DFT results

Ba3Sb2O6 in P-1, element: Sb by r2SCAN => electric field gradient V_zz at the Sb site -34.22 10²¹ V/m², antimony quadrupole asymmetry parameter 0.11, ¹²¹Sb quadrupole coupling constant 449.3 MHz, max ν_NQR(¹²¹Sb) 134.4 MHz